{"compound": "TaNiGa(11-20) surface", "space_group": "P-6m2", "system": "4.1 Å thin film", "method": "r2SCAN", "nearest-neighbor distance averaged over all atoms [angstrom]": 2.529, "film thickness (nucleus to nucleus) [angstrom]": 2.806, "shortest nearest-neighbor distance [angstrom]": 2.525}
{"compound": "Zr2CuZn6", "system": "(0001) slab, thickness ≈ 11 Å, indices referred to the ordered cell, Mg substituted for the outermost Zn", "method": "PBEsol", "nearest-neighbor distance averaged over all atoms [angstrom]": 2.605, "out-of-plane distance between the outermost atoms [angstrom]": 9.919, "distance from a substituted site to the nearest host atom in the film [angstrom]": 2.628}
{"compound": "lutetium oxide(0001) surface", "space_group": "R-3c", "system": "4.9 Å thin film", "method": "HSE06", "nearest-neighbor distance averaged over all atoms [angstrom]": 2.060, "film thickness (nucleus to nucleus) [angstrom]": 3.683, "shortest nearest-neighbor distance [angstrom]": 2.020}
{"compound": "Mg2AgInS4", "space_group": "Cm", "system": "(010) surface, 6.1 Å film", "method": "HSE06", "nearest-neighbor distance averaged over all atoms [angstrom]": 2.395, "film thickness (nucleus to nucleus) [angstrom]": 4.584, "shortest nearest-neighbor distance [angstrom]": 2.321}
{"compound": "BaZnP", "system": "(010) film, about 12 Å thick (on the ordered crystal's own axes), with Cd for the outermost Zn", "method": "PBEsol", "nearest-neighbor distance averaged over all atoms [angstrom]": 2.703, "out-of-plane distance between the outermost atoms [angstrom]": 10.94, "distance from a substituted site to the nearest host atom in the film [angstrom]": 2.733}
{"compound": "rubidium superoxide", "system": "(100) slab, approx. thickness 10 Å, K instead of the outermost Rb", "method": "PBEsol", "nearest-neighbor distance averaged over all atoms [angstrom]": 1.797, "out-of-plane distance between the outermost atoms [angstrom]": 8.020, "distance from a substituted site to the nearest host atom in the film [angstrom]": 2.674}
{"compound": "ordered Hf0.5Ti0.5Ni", "system": "(11-20) slab, thickness ≈ 8 Å, indices referred to the ordered cell, Pd substituted for the outermost Ni", "method": "PBEsol", "nearest-neighbor distance averaged over all atoms [angstrom]": 2.518, "out-of-plane distance between the outermost atoms [angstrom]": 6.411, "distance from a substituted site to the nearest host atom in the film [angstrom]": 2.562}
{"compound": "hafnium triselenide", "space_group": "P2_1/m", "system": "2D sheet, 3 monolayers", "method": "HSE06+D3", "nearest-neighbor distance averaged over all atoms [angstrom]": 2.520, "out-of-plane distance between the outermost atoms [angstrom]": 25.23, "average interlayer spacing [angstrom]": 9.544}
{"compound": "Cu2BSe3(100) surface", "space_group": "Cmc2_1", "system": "16.4 Å thin film", "method": "r2SCAN", "nearest-neighbor distance averaged over all atoms [angstrom]": 2.148, "film thickness (nucleus to nucleus) [angstrom]": 14.70, "shortest nearest-neighbor distance [angstrom]": 2.021}
{"compound": "Fe3GaAl2(110) surface", "space_group": "P4/mmm", "system": "8.1 Å thin film", "method": "PBEsol", "nearest-neighbor distance averaged over all atoms [angstrom]": 2.469, "film thickness (nucleus to nucleus) [angstrom]": 6.750, "shortest nearest-neighbor distance [angstrom]": 2.444}
{"compound": "DyWB4", "space_group": "Pbam", "system": "(010) surface, 11.6 Å film", "method": "PBEsol", "nearest-neighbor distance averaged over all atoms [angstrom]": 1.970, "film thickness (nucleus to nucleus) [angstrom]": 10.04, "shortest nearest-neighbor distance [angstrom]": 1.694}
{"compound": "Hf2Au2In(101) surface", "space_group": "P4_2/mnm", "system": "10.2 Å thin film", "method": "r2SCAN", "nearest-neighbor distance averaged over all atoms [angstrom]": 2.780, "film thickness (nucleus to nucleus) [angstrom]": 8.562, "shortest nearest-neighbor distance [angstrom]": 2.692}
{"compound": "YTaN2O(110) surface", "space_group": "Pnma", "system": "9.2 Å thin film", "method": "HSE06", "nearest-neighbor distance averaged over all atoms [angstrom]": 1.982, "film thickness (nucleus to nucleus) [angstrom]": 9.048, "shortest nearest-neighbor distance [angstrom]": 1.865}
{"compound": "LaPdNiGe2", "space_group": "P4/nmm", "system": "(100) surface, 4.2 Å film", "method": "r2SCAN", "nearest-neighbor distance averaged over all atoms [angstrom]": 2.517, "film thickness (nucleus to nucleus) [angstrom]": 2.372, "shortest nearest-neighbor distance [angstrom]": 2.373}
{"compound": "La3In2Ga2(010) surface", "space_group": "C2/m", "system": "6.2 Å thin film", "method": "r2SCAN", "nearest-neighbor distance averaged over all atoms [angstrom]": 2.880, "film thickness (nucleus to nucleus) [angstrom]": 4.588, "shortest nearest-neighbor distance [angstrom]": 2.563}
{"compound": "Mg2NbIr(110) surface", "space_group": "F-43m", "system": "13.5 Å thin film", "method": "r2SCAN", "nearest-neighbor distance averaged over all atoms [angstrom]": 2.681, "film thickness (nucleus to nucleus) [angstrom]": 13.77, "shortest nearest-neighbor distance [angstrom]": 2.549}